First-principles data

We ran r²SCAN+rVV10 on Cs4Ga2Se5 (P-1) and found that its nearest neighbours (Ga–Se) is 2.36 Å and its nearest neighbours (Cs–Se) is 3.36 Å.
We ran r²SCAN on CuAu (Pmma) and found that its nearest neighbours (Cu–Au) is 2.66 Å.
We ran r²SCAN+rVV10 on Rb2Mg5Sb4 (Cmcm) and found that its nearest neighbours (Mg–Sb) is 2.79 Å and its nearest neighbours (Rb–Sb) is 3.71 Å.
When Na3La2NpS6 (C2/m) is calculated with r²SCAN+rVV10, the nearest neighbours (Np–S) is 2.82 Å, the nearest neighbours (La–S) is 2.88 Å and the nearest neighbours (Na–S) is 2.94 Å.
We ran r²SCAN on CaPd4As3 (P4/mmm) and found that its nearest neighbours (As–As) is 2.45 Å, its nearest neighbours (Pd–As) is 2.51 Å and its nearest neighbours (Ca–As) is 3.26 Å.
We ran r²SCAN on Pb8Cd(BO3)6 (R-3) and found that its nearest neighbours (B–O) is 1.38 Å, its nearest neighbours (Pb–O) is 2.27 Å and its nearest neighbours (Cd–O) is 2.29 Å.
When Cs2Li2CeO4 (C2/m) is calculated with r²SCAN, the nearest neighbours (Li–O) is 2.00 Å, the nearest neighbours (Ce–O) is 2.24 Å and the nearest neighbours (Cs–O) is 3.06 Å.
We ran r²SCAN on Ba6Ti5OS15 (C2221) and found that its nearest neighbours (Ti–O) is 1.85 Å, its nearest neighbours (Ti–S) is 2.27 Å and its nearest neighbours (Ba–S) is 3.15 Å.